First-principles data

Within r2SCAN+rVV10, amorphous Ge16As11Se73 (remark: a learned potential made the glass; this method failed its lab check; its conductivities tend to be low) is found to have a thermal conductivity at 600 K from Allen-Feldman theory of 0.140 W m⁻¹ K⁻¹.
a-Nb0.52Ge0.24Ti0.24O2.26 was studied in DFT-r2SCAN (remark: a learned potential made the glass), where its static dielectric constant equals 17.676.
Within DFT-r2SCAN, F incorporated on the N site in amorphous hafnium-silicon-nitrogen-oxygen (18.2 at.% Hf, 18.2 at.% Si, 18.2 at.% N and 45.5 at.% O) (site-averaged, electron reservoir at the VBM and atomic reservoirs of F2 and N2 molecules) (remark: the same calculation in HSE06 failed its lab check in oxides; a learned potential made the glass) is found to have a formation energy for q = +2 of -5.27 eV, a formation energy for q = +1 of -2.98 eV, a formation energy for q = 0 of -1.12 eV and a formation energy for q = -1 of 2.19 eV.
Within r2SCAN+rVV10, a-Si0.52Al0.35B0.13O1.76 (remark: a learned potential made the glass; this method failed its lab check; its conductivities tend to be low) is found to have a thermal conductivity at 600 K from Allen-Feldman theory of 1.07 W m⁻¹ K⁻¹.